Formula  Space group  Case  Method  Result
Zr3N4  I-43d  -  PET-OMat-S (machine-learned potential)  formation energy from the elements -1.5 eV atom⁻¹
Pt2Cu2TeS3  I4/mmm  -  DFT (r2SCAN)  ρ 9.232 g/cm³; average nearest-neighbor distance ⟨dNN⟩ 2.510 Å; lattice constant a 5.088 Å; unit-cell edge length c 10.30 Å; average distance d_avg from Te to the 6 nearest atoms 2.595 Å; average distance d_avg from S to the 6 nearest atoms 2.542 Å
Cu  -  film with its surfaces parallel to the (110) planes, about 10 Å thick  DFT-PBEsol  vacuum work function 4.6 eV
trigonal Te  -  (0001)-oriented surface, 10.0 Å film  DFT-PBE  surface energy σ 0.3 J/m2